the study of a defect (r2SCAN, against HSE06's band edges) predicts that interstitial Cr in ordered Ga₀.₂₅Al₁.₇₅O₃ (R-3) has a ΔHf of the defect at EF = E_VBM + Eg/2 in its most favorable growth limit of 5.18 eV and a ΔEf of the interstitial (EF at mid-gap, μ of the pure element) of 4.13 eV.
the study of a defect (r2SCAN, against HSE06's band edges) gives interstitial Be in Zr5Ti7O24 (Pc) a ΔHf of the defect at EF = E_VBM + Eg/2 in its most favorable growth limit of -1.37 eV and a ΔEf of the interstitial (EF at mid-gap, μ of the pure element) of -3.32 eV.
the study of a defect (r2SCAN, against HSE06's band edges) gives a Pd-on-In substitution in In₆MoO₁₂ (R-3) a ΔHf of the defect at EF = E_VBM + Eg/2 in its most favorable growth limit of 0.54 eV.
the study of a defect (r2SCAN, against HSE06's band edges) gives interstitial P in Lu₂Mo₄O₁₅ (P2₁/c) a ΔHf of the defect at EF = E_VBM + Eg/2 in its most favorable growth limit of 3.88 eV and a ΔEf of the interstitial (EF at mid-gap, μ of the pure element) of -1.24 eV.
the study of a defect (r2SCAN, against HSE06's band edges, with one trapped carrier's self-interaction removed) gives a Zn-on-Al substitution in Al₄TiO₈ (C2/m) a ΔHf of the defect at EF = E_VBM + Eg/2 in its most favorable growth limit of 1.27 eV.
the study of a defect (r2SCAN, against HSE06's band edges) predicts that a Ge-on-S substitution in Ag₂ZnIn₂S₅ (Cm) has a ΔHf of the defect at EF = E_VBM + Eg/2 in its most favorable growth limit of 1.84 eV.
the study of a defect (r2SCAN, against HSE06's band edges) gives interstitial Co in Al₂SiTe (I-42d) a ΔHf of the defect at EF = E_VBM + Eg/2 in its most favorable growth limit of 2.93 eV and a ΔEf of the interstitial (EF at mid-gap, μ of the pure element) of 1.37 eV.
the study of a defect (r2SCAN+rVV10, against HSE06's band edges) gives interstitial F in Zn₃TeSe₂ (Cc) a ΔHf of the defect at EF = E_VBM + Eg/2 in its most favorable growth limit of 0.92 eV and a ΔEf of the interstitial (EF at mid-gap, μ of the pure element) of -2.47 eV.
the study of a defect (r2SCAN+rVV10, against HSE06's band edges) gives interstitial Fe in ordered GaSb₀.₇₅As₀.₂₅ (P-43m) a ΔHf of the defect at EF = E_VBM + Eg/2 in its most favorable growth limit of 2.04 eV and a ΔEf of the interstitial (EF at mid-gap, μ of the pure element) of 1.99 eV.
the study of a defect (r2SCAN, against HSE06's band edges) predicts that interstitial Al in ordered Mg₀.₂₅Hg₀.₂₅Zn₀.₅S (I-42m) has a ΔHf of the defect at EF = E_VBM + Eg/2 in its most favorable growth limit of 2.69 eV and a ΔEf of the interstitial (EF at mid-gap, μ of the pure element) of 0.18 eV.
the study of a defect (r2SCAN, against HSE06's band edges) gives Sb on P's site in β-CdP2 (P43212) a ΔHf of the defect at EF = E_VBM + Eg/2 in its most favorable growth limit of 0.46 eV.
the study of a defect (r2SCAN+rVV10, against HSE06's band edges, with one trapped carrier's self-interaction removed) gives a Tl-on-Cd substitution in Cd₂ZnTe₃ (Cc) a ΔHf of the defect at EF = E_VBM + Eg/2 in its most favorable growth limit of 0.67 eV and a defect formation energy E_f (most stable site, EF at mid-gap, growth conditions favoring the defect) of 0.67 eV.
the study of a defect (r2SCAN, against HSE06's band edges) predicts that B on Si's site in diamond cubic Si (Fd-3m) has a ΔHf of the defect at EF = E_VBM + Eg/2 in its most favorable growth limit of 0.80 eV.
the study of a defect (r2SCAN+rVV10, against HSE06's band edges) predicts that interstitial Ni in Ag2HgGeTeS3 (Cm) has a ΔHf of the defect at EF = E_VBM + Eg/2 in its most favorable growth limit of 1.20 eV and a ΔEf of the interstitial (EF at mid-gap, μ of the pure element) of 0.65 eV.
the study of a defect (r2SCAN, against HSE06's band edges) predicts that a Bi-on-Si substitution in Si₁₉Te₈ (R3c) has a ΔHf of the defect at EF = E_VBM + Eg/2 in its most favorable growth limit of 1.45 eV.
the study of a defect (r2SCAN+rVV10, against HSE06's band edges) predicts that interstitial F in Sr₂Bi₂Se₅ (P-3m1) has a ΔHf of the defect at EF = E_VBM + Eg/2 in its most favorable growth limit of 0.48 eV and a ΔEf of the interstitial (EF at mid-gap, μ of the pure element) of -3.62 eV.
the study of a defect (r2SCAN+rVV10, against HSE06's band edges, with one trapped carrier's self-interaction removed) predicts that interstitial P in ordered Mg₀.₂₅Cd₀.₂₅Zn₀.₅Se (I-42m) has a ΔHf of the defect at EF = E_VBM + Eg/2 in its most favorable growth limit of 2.60 eV and a ΔEf of the interstitial (EF at mid-gap, μ of the pure element) of 2.60 eV.
the study of a defect (r2SCAN+rVV10, against HSE06's band edges) predicts that Si on As's site in realgar (As4S4) (P21/c) has a ΔHf of the defect at EF = E_VBM + Eg/2 in its most favorable growth limit of 1.95 eV.
the study of a defect (r2SCAN, against HSE06's band edges) predicts that Cu on Ca's site in BaCa2O3 (P-3m1) has a ΔHf of the defect at EF = E_VBM + Eg/2 in its most favorable growth limit of 1.90 eV and a defect formation energy E_f (most stable site, EF at mid-gap, growth conditions favoring the defect) of 1.90 eV.
the study of a defect (r2SCAN+rVV10, against HSE06's band edges) gives Sn on Te's site in CdZnTe2 (I-42d) a ΔHf of the defect at EF = E_VBM + Eg/2 in its most favorable growth limit of 1.86 eV.
the study of a defect (r2SCAN+rVV10, against HSE06's band edges) predicts that interstitial N in ordered MgTe₀.₅Se₀.₅ (R3m) has a ΔHf of the defect at EF = E_VBM + Eg/2 in its most favorable growth limit of 3.38 eV and a ΔEf of the interstitial (EF at mid-gap, μ of the pure element) of 2.35 eV.
the study of a defect (r2SCAN+rVV10, against HSE06's band edges) predicts that interstitial S in rocksalt PbSe (Fm-3m) has a ΔHf of the defect at EF = E_VBM + Eg/2 in its most favorable growth limit of 1.55 eV and a ΔEf of the interstitial (EF at mid-gap, μ of the pure element) of 1.55 eV.
the study of a defect (r2SCAN, against HSE06's band edges, with one trapped carrier's self-interaction removed) predicts that interstitial Mg in orthorhombic perovskite LaGaO₃ has a ΔHf of the defect at EF = E_VBM + Eg/2 in its most favorable growth limit of 4.45 eV and a ΔEf of the interstitial (EF at mid-gap, μ of the pure element) of 2.18 eV.
the study of a defect (r2SCAN, against HSE06's band edges) predicts that a Ga-on-Pd substitution in vysotskite (PdS) (P4₂/m) has a ΔHf of the defect at EF = E_VBM + Eg/2 in its most favorable growth limit of 0.03 eV.